LiNbFe2P2 (lithium niobium iron phosphide) (P4/nmm, tetragonal)
functional: r2SCAN
bulk modulus B: 117 GPa

FeNb2O7 (P-1)
functional: r²SCAN+U+rVV10
formation energy from the elements: -2.48 eV atom⁻¹

YMoSbO7 (P-1)
functional: r²SCAN+rVV10
formation energy from the elements: -2.46 eV atom⁻¹

Sc2VCr2Ge4 (scandium vanadium chromium germanide) (Pnma, orthorhombic)
functional: r2SCAN
maximum on-site magnetic moment: 2.86 Bohr magnetons
volume magnetization μ0M: 0.00 T
Fermi-level spin polarization magnitude: 0.00 %

SiS2 (Pmc2_1, orthorhombic), non-spin-polarized
functional: r²SCAN+rVV10
calculated VBM–CBM gap: 2.20 eV

VFeAu intermetallic (P4/nmm, tetragonal)
functional: PBEsol
maximum on-site magnetic moment: 1.92 Bohr magnetons
volume magnetization μ0M: 0.00 T
Fermi-level spin polarization magnitude: 0.00 %
energy advantage of parallel spin alignment over the best alternative arrangement: -9 meV per magnetic atom

NaCrTe2 (sodium chromium telluride) (P6_3mc, hexagonal), (10-10) facet
functional: r2SCAN
γ_surf: 0.44 J/m²

Mg2Sc2O5 (magnesium scandium oxide) (P2_1/c, monoclinic)
functional: r2SCAN
mass per unit volume: 3.91 g/cm^3
energy above the convex hull of competing phases: 59 meV atom⁻¹
E_coh per atom: 6.26 eV atom⁻¹

B6C12N7 (R-3c, rhombohedral)
functional: r²SCAN+rVV10
mass per unit volume: 2.31 g/cm^3
energy above the convex hull of competing phases: 42 meV atom⁻¹
E_coh per atom: 7.18 eV atom⁻¹

Al2ZnB2ON4 (P2_1, monoclinic)
functional: r2SCAN
energy above the convex hull of competing phases: 35 meV atom⁻¹

Nb5Pd intermetallic (Cmmm, orthorhombic)
functional: r2SCAN
cell volume per atom: 17.4 A^3/atom

MoOF (Pmn2_1, orthorhombic)
functional: r²SCAN+U
stabilization energy of the most stable spin configuration found, collinear or not, relative to the trial's own configuration: 0.0 meV per magnetic atom
energy gain of noncollinear order at fixed geometry: 0.0 meV per magnetic atom
noncollinear stabilization energy relative to the most stable collinear configuration: 0.0 meV per magnetic atom
noncoplanar stabilization energy relative to the most stable coplanar or collinear spin configuration: 0.0 meV per magnetic atom
energy of the FM state above the lowest magnetic order (collinear or noncollinear): 37 meV per magnetic atom
magnetisation with non-collinear order allowed: 0.00 T

Zr2Co2YLi3N6 (Cm, monoclinic)
functional: r2SCAN
bulk modulus B: 149 GPa

Heusler Cu2ZrAl (Fm-3m)
functional: r2SCAN
magnetic moment: 0.00 Bohr magnetons per atom

ThCuNTe (P4/nmm, tetragonal)
functional: r2SCAN
magnetic moment: 0.00 Bohr magnetons per atom

(001) GeP2 surface (Pnma, orthorhombic)
functional: r2SCAN
VBM depth below vacuum: 5.75 eV

Hf3Se4 (hafnium selenide) (Pnnm, orthorhombic)
functional: r²SCAN+rVV10
modulus of elasticity in shear: 60 GPa
elastic modulus: 149 GPa

BaTi2PdAs4 (barium titanium palladium arsenide) (P-1, triclinic)
functional: r2SCAN
mass per unit volume: 6.23 g/cm^3
energy above the convex hull of competing phases: 46 meV atom⁻¹
electronic DOS g(EF): 0.43 per eV per atom

CuTaF8 (P2/c)
functional: r²SCAN+rVV10
cell volume per atom: 12.4 A^3/atom

NbBeB (niobium beryllium boride) (P-6m2, hexagonal), (11-22) facet
functional: r2SCAN
workfunction: 4.32 eV

SrAgNbO4 (strontium silver niobium oxide) (Cmc2_1, orthorhombic)
functional: r2SCAN
magnetic moment: 0.00 Bohr magnetons per atom

Sn2WO4 (tin tungsten oxide) (R-3, rhombohedral), non-spin-polarized
functional: r²SCAN+rVV10
cell volume per atom: 15.1 A^3/atom

TiSc2Na2KSe6 (P-1, triclinic)
functional: r2SCAN
bulk modulus B: 47 GPa

Cr2P (chromium phosphide) (Pnma, orthorhombic), (101) facet
functional: PBEsol
γ_surf: 2.23 J/m²